Task: estimate the r2SCAN with HSE06 band edges result for the V$_{Mg}$ defect in GaMg$_2$CuS$_4$ [I-42m, tetragonal] (in the growth that favours it most) (remark: further charges may be stable).
Answer: E$_{form}$ (E$_F$ at midgap) 0.94 eV